Calculated properties

- dilithium sulfate [No. 63]: DFT (r2SCAN) stiffness coefficient c11 109 GPa, stiffness coefficient c12 30.0 GPa, stiffness coefficient c13 25.2 GPa, stiffness coefficient c22 115 GPa, stiffness coefficient c23 45.0 GPa, stiffness coefficient c33 145 GPa
- Y2Fe2Ir3B4 [No. 69]: DFT (r2SCAN) stiffness coefficient c44 91.6 GPa, stiffness coefficient c55 111 GPa, stiffness coefficient c66 58.4 GPa
- Ti3O4 [No. 42]: r2SCAN+U stiffness coefficient c11 370 GPa, stiffness coefficient c12 84.8 GPa, stiffness coefficient c13 175 GPa, stiffness coefficient c22 468 GPa, stiffness coefficient c23 55.3 GPa, stiffness coefficient c33 294 GPa
- AgAl5Te8 [No. 5]: r2SCAN+rVV10 stiffness coefficient c11 63.2 GPa, stiffness coefficient c12 28.4 GPa, stiffness coefficient c13 12.6 GPa, stiffness coefficient c22 52.8 GPa, stiffness coefficient c23 28.6 GPa, stiffness coefficient c33 63.0 GPa